Calculated properties

At the rev-vdW-DF2 level, the bond scission of adsorbed CH3N(CH2)CH3 that gives CH3N(CH)CH3* and H* on iridium (111) (remark: this method missed its lab check) shows an activation energy (Ea) relative to the adsorbed reactant state of 0.42 eV.

According to rev-vdW-DF2, SiFCH3* → CH3* + SiF* on Ru(0001) (remark: this method missed its lab check) has an activation energy (Ea) relative to the adsorbed reactant state of 0.25 eV.

At the RPBE//rev-vdW-DF2 level, SiH2Cl* dissociation to SiHCl* and H* on NiSi(010) with mixed Ni/Si termination (indexed with b < a < c) (remark: the barrier may be too low, as DFT didn't follow the whole path) shows an activation energy (Ea) relative to the adsorbed reactant state of 0.31 eV.

According to RPBE//rev-vdW-DF2, CH2CCHC(CH2)O* -> CH2CCHCCH2* + O* on PtSi(011) with Si termination, in the b < a < c setting has an activation energy (Ea) relative to the adsorbed reactant state of 1.74 eV.

According to optB88-vdW//rev-vdW-DF2, CH3O* → CH3* + O* on Al/Sc-terminated Al3Sc(111) (remark: the same calculation in rev-vdW-DF2 missed its lab check) has an activation energy (Ea) relative to the adsorbed reactant state of 0.96 eV.

According to r²SCAN+rVV10//rev-vdW-DF2, the reaction C2H5* → C2H4* + H* on Si/Ti-terminated Ti5Si3(0001) (remark: the same calculation in rev-vdW-DF2 missed its lab check; run without spin, with rev-vdW-DF2's change with spin added; the program warned about an electronic state; the barrier may be too low, as DFT didn't follow the whole path) has an activation energy (Ea) relative to the adsorbed reactant state of 0.94 eV.

According to r²SCAN+rVV10//rev-vdW-DF2, H atom transfer from adsorbed AlH2 to the Al-terminated RuAl(100) surface, leaving AlH* (remark: the same calculation in rev-vdW-DF2 missed its lab check) has an activation energy (Ea) relative to the adsorbed reactant state of 1.06 eV.

According to optB88-vdW//rev-vdW-DF2, the reaction Ti(CH3CH(CH2)CH3)CpCl2* → Ti(CH3C(CH2)CH3)CpCl2* + H* on Al-terminated γ-TiAl(110) (remark: the same calculation in rev-vdW-DF2 missed its lab check; the barrier may be too low, as DFT didn't follow the whole path; the barrier may be far too high, as the path may not begin at the reactant's lowest pose) has an activation energy (Ea) relative to the adsorbed reactant state of 0.90 eV.

According to r²SCAN+rVV10//rev-vdW-DF2, NiAl(110), Al/Ni-terminated: cyclo[CH(CH2CH3)CH2CH2CH2CH2]* → cyclo[C(CH2CH3)CH2CH2CH2CH2]* + H* (remark: the same calculation in rev-vdW-DF2 missed its lab check; the barrier may be too low, as DFT didn't follow the whole path) has an activation energy (Ea) relative to the adsorbed reactant state of 1.44 eV and a TS energy vs. gas-phase reactant of 0.86 eV.

According to RPBE//rev-vdW-DF2, the reaction CH3C(C)(CH3)NH2* → CH3C(C)CH3* + NH2* on Rh(111) has an activation energy (Ea) relative to the adsorbed reactant state of 0.96 eV.

According to optB88-vdW//rev-vdW-DF2, the dissociation step *Mo(CO)6 → *Mo(CO)5 + *CO on H/Mo(110) with 4.6 H atoms per nm² already on the surface (1.75 nm² cell) (remark: the same calculation in rev-vdW-DF2 missed its lab check on clean surfaces' barriers) has an activation energy (Ea) relative to the adsorbed reactant state of 0.05 eV, a TS energy vs. gas-phase reactant of -4.36 eV and a change in transition-state energy from the clean surface, with both energies relative to the gas of 0.01 eV.

At the optB88-vdW//rev-vdW-DF2 level, F atom transfer from adsorbed SiF2 to the Si-terminated Mo5Si3(110) surface, leaving SiF* (remark: the same calculation in rev-vdW-DF2 missed its lab check) shows an activation energy (Ea) relative to the adsorbed reactant state of 0.95 eV and a TS energy vs. gas-phase reactant of -1.25 eV.